Calculated properties

formula, symmetry, theory, result
ScNiGa₃, No. 62, r2SCAN, density of states at the Fermi level 0.39 per eV per atom
Y6Cu2S, P21/c, r2SCAN, saturation magnetic polarisation Js 0.070 T; degree of spin polarisation at the Fermi energy 0.0 %